Calculated properties

| Formula | Space group | System | experiment | Theory | Remark | Result |
|---|---|---|---|---|---|---|
| Ba2SiVS6 | P-3m1 | on the lattice of Ba2TiVS6 | - | PBE | doubtful | spin polarisation in the vicinity of the Fermi level 97.71 %; highest spin magnetic moment among all atomic sites 1.062 μB |
| Ge2V2Te5 | P-3m1 | - | - | RPBE | - | spin polarisation in the vicinity of the Fermi level 95.06 %; highest spin magnetic moment among all atomic sites 2.068 μB |
| Mg2LaNi9 | R-3m | - | - | r2SCAN+rVV10 | doubtful | spin polarisation in the vicinity of the Fermi level -43.95 % |
| Ni2Pt3CoSi3 | P3m1 | - | - | PBE | - | spin polarisation in the vicinity of the Fermi level -46.75 %; highest spin magnetic moment among all atomic sites 1.874 μB |
| FeIrMn6N2 | Fm-3m | -2.4% biaxial strain in the (001) plane | - | PBE | - | spin polarisation in the vicinity of the Fermi level 7.74 %; highest spin magnetic moment among all atomic sites 2.683 μB; avg. in-plane stress (+ = tension) -17.12 GPa |
| AlVO3 | R-3 | - | - | optB86b-vdW | - | spin polarisation in the vicinity of the Fermi level 99.77 %; highest spin magnetic moment among all atomic sites 1.786 μB |
| MnS2 | Fd-3m | - | MnS2 (pyrite, Pa-3): ordered moment = 5 μB (for Mn) | r2SCAN | - | spin polarisation in the vicinity of the Fermi level 13.87 %; highest spin magnetic moment among all atomic sites 3.051 μB |
| Ce2SbO2 | I4/mmm | on the lattice of Ce2BiO2 | - | PBEsol | - | spin polarisation in the vicinity of the Fermi level 92.07 %; highest spin magnetic moment among all atomic sites 0.531 μB |
| NbRuCa2O6 | P4/mmm | - | - | PBE | doubtful | spin polarisation in the vicinity of the Fermi level -48.52 % |
| VTiO4 | Cmmm | +1% biaxial strain in the (001) plane | - | PBE | - | spin polarisation in the vicinity of the Fermi level 99.45 %; highest spin magnetic moment among all atomic sites 0.963 μB; energy relative to the unstrained structure 1.948 meV/atom; avg. in-plane stress (+ = tension) 3.321 GPa |
| CoFeB | Ima2 | -0.75% biaxial strain in the (001) plane | - | LDA | - | spin polarisation in the vicinity of the Fermi level -28.42 %; highest spin magnetic moment among all atomic sites 1.708 μB; energy relative to the unstrained structure 1.451 meV/atom; avg. in-plane stress (+ = tension) -3.672 GPa |
| full-Heusler SnCo2Ti | - | - | - | PBEsol | doubtful: the average over energy may be far from the value at the Fermi level itself, and can even change the other way | spin polarisation in the vicinity of the Fermi level 41.49 % |
| Fe5Co3B4 | Cm | -0.8% biaxial strain in the (010) plane | - | LDA | - | spin polarisation in the vicinity of the Fermi level -16.16 %; highest spin magnetic moment among all atomic sites 1.611 μB; energy relative to the unstrained structure 1.927 meV/atom; avg. in-plane stress (+ = tension) -4.270 GPa |
| Co4MgGe | P-6m2 | at 5 GPa | - | PBE | - | spin polarisation in the vicinity of the Fermi level -59.37 %; highest spin magnetic moment among all atomic sites 1.260 μB |
| MoLu2N2O2 | P-6m2 | at 2.5 GPa | - | LAK | doubtful | spin polarisation in the vicinity of the Fermi level -27.67 % |
| PtFe | Pm-3m | on the lattice of FeNi | - | PBE | doubtful | spin polarisation in the vicinity of the Fermi level -47.50 % |